According to DFT (r2SCAN), a Ga atom (bonded to 4 O; 3.28 Å from the defect) at an O vacancy holding one H (charge +1; as H on metal; the missing O was bonded to 2 Ga and 1 Zn; nearest metals Ga at 1.5 Å, Ga at 2.1 Å, Zn at 2.3 Å, Ga at 3.3 Å and Ga at 3.4 Å) in amorphous oxide of Ga and Zn in the atomic ratio 1:1 (remark: not checked against measurements; a learned potential made the glass; without the cell's charged background, about 0.2 eV higher per unit of positive charge; with the core hole its sign may differ) has an initial-state Ga 1s binding energy relative to the average for gallium in the defect-free film of -0.01 eV and an initial-state contribution to the Ga 1s binding energy shift, referenced to the same atom with no defect present of 0.04 eV.

At the DFT (r2SCAN) level, a Ga atom (bonded to 5 O; 3.66 Å from the defect) at interstitial H (charge +1; as a hydroxyl; nearest metals Ga at 2.4 Å, Ga at 2.4 Å, Ga at 2.8 Å, Zn at 3.0 Å and Ga at 3.1 Å) in amorphous In-Ga-Zn oxide (In:Ga:Zn = 1:4:1) (remark: not checked against measurements; a learned potential made the glass; without the cell's charged background, about 0.2 eV higher per unit of positive charge; with the core hole its sign may differ) shows an initial-state Ga 1s binding energy relative to the average for gallium in the defect-free film of -0.46 eV and an initial-state contribution to the Ga 1s binding energy shift, referenced to the same atom with no defect present of 0.06 eV.

According to DFT (r2SCAN), a Ga atom (bonded to 4 O; 3.08 Å from the defect) at an O vacancy (charge +2; the missing O was bonded to 1 Ga and 3 Zn; nearest metals Zn at 2.3 Å, Zn at 2.4 Å, Zn at 2.5 Å, Ga at 3.1 Å and Zn at 3.4 Å) in amorphous oxide of Ga and Zn in the atomic ratio 1:5 (remark: not checked against measurements; a learned potential made the glass; includes a lasting rearrangement of the glass; without the cell's charged background, about 0.2 eV higher per unit of positive charge; with the core hole its sign may differ) has an initial-state Ga 1s binding energy relative to the average for gallium in the defect-free film of 0.30 eV and an initial-state contribution to the Ga 1s binding energy shift, referenced to the same atom with no defect present of 0.26 eV.

According to DFT (r2SCAN), a Ga atom (bonded to 5 O; 3.54 Å from the defect) at an O vacancy (charge 0; the missing O was bonded to 3 Ga; nearest metals Ga at 1.6 Å, Ga at 1.7 Å, Ga at 2.3 Å, Ga at 2.9 Å and Ga at 3.1 Å) in amorphous oxide of In and Ga in the atomic ratio 1:2 (remark: not checked against measurements; a learned potential made the glass; with the core hole its sign may differ) has an initial-state Ga 1s binding energy relative to the average for gallium in the defect-free film of 0.03 eV and an initial-state contribution to the Ga 1s binding energy shift, referenced to the same atom with no defect present of -0.07 eV.

At the DFT (r2SCAN) level, a Ga atom (bonded to 4 O; 3.33 Å from the defect) at an O vacancy with one H 2.3 Å away (charge +1; as H on metal; the missing O was bonded to 1 In, 1 Ga and 1 Zn; the metals nearest to the vacant site are In at 2.1 Å, Zn at 2.4 Å, Ga at 3.3 Å, In at 3.5 Å and Zn at 3.7 Å) in InGaZnO<sub>4</sub> in a low-density amorphous state at 5.24 g/cm³ (remark: not checked against measurements; a learned potential made the glass; includes a lasting rearrangement of the glass; without the cell's charged background, about 0.2 eV higher per unit of positive charge; with the core hole its sign may differ) shows an initial-state Ga 1s binding energy relative to the average for gallium in the defect-free film of 0.63 eV and an initial-state contribution to the Ga 1s binding energy shift, referenced to the same atom with no defect present of 0.34 eV.

At the DFT (r2SCAN) level, a Ga atom (with a share of the trapped electrons; neighbours O at 1.86, 1.87 and 1.87 Å; nearest metal Zn at 2.61 Å; 1.63 Å from the defect) at an O vacancy (charge 0; the missing O was bonded to 1 Ga and 3 Zn; nearest metals Ga at 1.6 Å, Zn at 1.7 Å, Zn at 1.8 Å, Zn at 2.7 Å and Zn at 3.0 Å) in amorphous In-Ga-Zn oxide (In:Ga:Zn = 1:3:6) (remark: not checked against measurements; a learned potential made the glass; with the core hole its sign may differ) shows an initial-state Ga 1s binding energy relative to the average for gallium in the defect-free film of -0.08 eV and an initial-state contribution to the Ga 1s binding energy shift, referenced to the same atom with no defect present of 0.12 eV.

At the DFT (r2SCAN) level, a Ga atom (neighbours O at 1.82, 1.82, 1.85 and 1.88 Å; nearest metal Zn at 2.95 Å; 2.29 Å from the defect) at interstitial H (charge +1; as a hydroxyl; nearest metals Ga at 2.3 Å, Ga at 2.5 Å, Ga at 2.5 Å, Ga at 2.9 Å and Zn at 3.0 Å) in amorphous InGaZnO_x (In/Ga/Zn molar ratio 2/3/1) (remark: not checked against measurements; a learned potential made the glass; includes a lasting rearrangement of the glass; without the cell's charged background, about 0.2 eV higher per unit of positive charge; with the core hole its sign may differ) shows an initial-state Ga 1s binding energy relative to the average for gallium in the defect-free film of 0.46 eV and an initial-state contribution to the Ga 1s binding energy shift, referenced to the same atom with no defect present of 0.35 eV.

At the DFT (r2SCAN) level, a Ga atom (bonded to 6 O; 3.56 Å from the defect) at an O vacancy holding one H (charge -1; as H on metal; the missing O was bonded to 2 In and 2 Ga; nearest metals In at 1.6 Å, In at 2.0 Å, Ga at 2.2 Å, Ga at 3.0 Å and Ga at 3.3 Å) in amorphous oxide of In and Ga in the atomic ratio 2:1 (remark: not checked against measurements; a learned potential made the glass; it may ionize in a larger cell; metals trap two of the electrons, and in HSE06 such forms are almost never as stable as charge +1; includes a lasting rearrangement of the glass; without the cell's charged background, about 0.2 eV higher per unit of positive charge; with the core hole its sign may differ) shows an initial-state Ga 1s binding energy relative to the average for gallium in the defect-free film of 0.01 eV and an initial-state contribution to the Ga 1s binding energy shift, referenced to the same atom with no defect present of -0.10 eV.

At the DFT (r2SCAN) level, a Ga atom (bonded to 4 O; 3.73 Å from the defect) at an O vacancy with one H 2.0 Å away (charge -1; as H on metal; the missing O was bonded to 3 Ga; the metals nearest to the vacant site are Ga at 1.2 Å, Ga at 1.5 Å, Ga at 2.9 Å, Ga at 3.3 Å and Ga at 3.5 Å) in amorphous oxide of Ga and Zn in the atomic ratio 5:1 (remark: not checked against measurements; a learned potential made the glass; metals trap two of the electrons; includes a lasting rearrangement of the glass; without the cell's charged background, about 0.2 eV higher per unit of positive charge; with the core hole its sign may differ) shows an initial-state Ga 1s binding energy relative to the average for gallium in the defect-free film of -0.05 eV and an initial-state contribution to the Ga 1s binding energy shift, referenced to the same atom with no defect present of 0.04 eV.

At the DFT (r2SCAN) level, a Ga atom (bonded to 4 O; 3.47 Å from the defect) at an O vacancy holding one H (charge +1; as H on metal; the missing O was bonded to 1 Ga and 2 Zn; nearest metals Ga at 1.7 Å, Zn at 2.0 Å, Zn at 2.1 Å, Ga at 3.0 Å and Zn at 3.4 Å) in amorphous oxide of Ga and Zn in the atomic ratio 1:2 (remark: not checked against measurements; a learned potential made the glass; without the cell's charged background, about 0.2 eV higher per unit of positive charge; with the core hole its sign may differ) shows an initial-state Ga 1s binding energy relative to the average for gallium in the defect-free film of 0.44 eV and an initial-state contribution to the Ga 1s binding energy shift, referenced to the same atom with no defect present of 0.09 eV.

According to DFT (r2SCAN), a Ga atom (bonded to 4 O; 3.78 Å from the defect) at interstitial H (charge +1; as a hydroxyl; nearest metals Ga at 2.4 Å, Ga at 2.4 Å, Zn at 2.6 Å, Zn at 2.7 Å and In at 2.8 Å) in amorphous InGaZnO_x (In/Ga/Zn molar ratio 1/2/1) (remark: not checked against measurements; a learned potential made the glass; without the cell's charged background, about 0.2 eV higher per unit of positive charge; with the core hole its sign may differ) has an initial-state Ga 1s binding energy relative to the average for gallium in the defect-free film of 0.14 eV and an initial-state contribution to the Ga 1s binding energy shift, referenced to the same atom with no defect present of 0.06 eV.

According to DFT (r2SCAN), a Ga atom (bonded to 4 O; 3.42 Å from the defect) at interstitial H (charge +1; as a hydroxyl; nearest metals In at 2.5 Å, In at 2.5 Å, In at 2.7 Å, Zn at 3.0 Å and In at 3.3 Å) in amorphous InGaZnO_x (In/Ga/Zn molar ratio 2/1/2) (remark: not checked against measurements; a learned potential made the glass; without the cell's charged background, about 0.2 eV higher per unit of positive charge; with the core hole its sign may differ) has an initial-state Ga 1s binding energy relative to the average for gallium in the defect-free film of 0.02 eV and an initial-state contribution to the Ga 1s binding energy shift, referenced to the same atom with no defect present of 0.04 eV.

According to DFT (r2SCAN), a Ga atom (bonded to 4 O; 3.85 Å from the defect) at interstitial H (charge +1; as a hydroxyl; nearest metals Ga at 2.4 Å, Ga at 2.4 Å, Ga at 2.8 Å, Ga at 3.0 Å and Ga at 3.3 Å) in a-Ga<sub>2</sub>O<sub>3</sub> (remark: not checked against measurements; a learned potential made the glass; without the cell's charged background, about 0.2 eV higher per unit of positive charge; with the core hole its sign may differ) has an initial-state Ga 1s binding energy relative to the average for gallium in the defect-free film of 0.56 eV and an initial-state contribution to the Ga 1s binding energy shift, referenced to the same atom with no defect present of 0.13 eV.

At the DFT (r2SCAN) level, a Ga atom (bonded to 4 O; 3.00 Å from the defect) at interstitial H (charge -1; as a hydroxyl; nearest metals Zn at 2.3 Å, Zn at 2.4 Å, Ga at 2.7 Å, Zn at 2.9 Å and Ga at 3.0 Å) in amorphous In-Ga-Zn oxide (In:Ga:Zn = 2:1:3) (remark: not checked against measurements; a learned potential made the glass; it may ionize in a larger cell; metals trap two of the electrons, and in HSE06 such forms are almost never as stable as charge +1; without the cell's charged background, about 0.2 eV higher per unit of positive charge; with the core hole its sign may differ) shows an initial-state Ga 1s binding energy relative to the average for gallium in the defect-free film of 0.18 eV and an initial-state contribution to the Ga 1s binding energy shift, referenced to the same atom with no defect present of 0.06 eV.

At the DFT (r2SCAN) level, a Ga atom (neighbours O at 1.82, 1.89 and 1.93 Å; H at 1.56 Å; nearest metal Ga at 2.88 Å; 1.56 Å from the defect) at an O vacancy with one H 3.0 Å away (charge +1; as H on metal; the missing O was bonded to 2 In and 2 Ga; the metals nearest to the vacant site are In at 2.2 Å, Ga at 2.4 Å, Ga at 2.4 Å, In at 2.8 Å and Ga at 3.4 Å) in amorphous In-Ga oxide (In:Ga = 1:1) (remark: not checked against measurements; a learned potential made the glass; without the cell's charged background, about 0.2 eV higher per unit of positive charge; with the core hole its sign may differ) shows an initial-state Ga 1s binding energy relative to the average for gallium in the defect-free film of -0.02 eV and an initial-state contribution to the Ga 1s binding energy shift, referenced to the same atom with no defect present of -0.05 eV.

At the DFT (r2SCAN) level, a Ga atom (bonded to 4 O; to 5 O without the defect; 2.30 Å from the defect) at an O vacancy (charge 0; the missing O was bonded to 3 Ga; nearest metals Ga at 1.5 Å, Ga at 1.6 Å, Ga at 2.3 Å, In at 3.5 Å and Ga at 3.7 Å) in amorphous oxide of In and Ga in the atomic ratio 1:5 (remark: not checked against measurements; a learned potential made the glass; with the core hole its sign may differ) shows an initial-state Ga 1s binding energy relative to the average for gallium in the defect-free film of 0.04 eV and an initial-state contribution to the Ga 1s binding energy shift, referenced to the same atom with no defect present of 0.28 eV.